Crystal & Symmetry & Case & Method & Remark & ΔEf [eV] \\
\hline
Fe₂Ce₅B₆ & R-3m, rhombohedral & neutral cerium monovacancy (17-fold site), 52-atom cell, μi = μi(pure element) & MACE-MPA-0 (machine-learned potential) & doubtful: it relaxed to a cell whose proportions differ from the given one's by over 8% & 2.14 \\
Pt3TeSSe4 & P3m1 & neutral Te-on-Se antisite (site 4 of 4), 36-atom cell, from the pure elements & PET-OMAD-S (machine-learned potential) & doubtful: it includes the strain energy of another functional's geometry & 0.06 \\
Ta4Mo2RuCo & R-3m & neutral Mo-on-Ta antisite (next to 3 Co, 4 Mo and 1 Ru), 32-atom cell, from the pure elements & PET-OMat-S (machine-learned potential) & - & 0.79 \\
Al₅CoNb & P4/mmm, tetragonal & neutral niobium on the cobalt site, 28-atom cell, μi = μi(pure element) & OFR2 & doubtful: it includes the strain energy of another functional's geometry & 3.40 \\
Au2Cu3InSn6 & R-3 & neutral Au-on-Cu antisite (next to 1 Au, 1 In and 6 Sn), 24-atom cell, from the pure elements & optB86b-vdW & doubtful: it includes the strain energy of another functional's geometry & -0.19 \\
TiNb₂Ta₃C₆ & P1, triclinic & neutral titanium on the niobium site (site 1 of 2), 24-atom cell, μi = μi(pure element) & DFT (PBEsol) & doubtful: it relaxed to a cell whose proportions differ from the given one's by over 8% & -0.77 \\
Mo₃NbTi₄C₄ & R3m, rhombohedral & neutral niobium on the molybdenum site, 24-atom cell, μi = μi(pure element) & r²SCAN+SOC & doubtful: it includes the strain energy of another functional's geometry & -0.60 \\
Zr₃MgN & Pmmm, orthorhombic & neutral nitrogen monovacancy, 30-atom cell, μi = μi(pure element) & PET-MAD-S 1.6 (machine-learned potential) & - & 4.64 \\